First-principles data

Y4PtGe8 (Pmm2) | r2SCAN meta-GGA | mean imaginary dielectric constant ε₂ due to interband transitions at wavelengths of 800 to 2500 nm 31